First-principles data

formula, space group, functional, result
C12H17OP, "P21, no. 4", r2SCAN+rVV10, shortest C–H bond length 1.08 angstrom; C–C nearest-neighbor distance 1.39 angstrom; shortest P–O bond length 1.50 angstrom
V6AuAl, "Pm-3, no. 200", r²SCAN, V/N 14.3 Å3/atom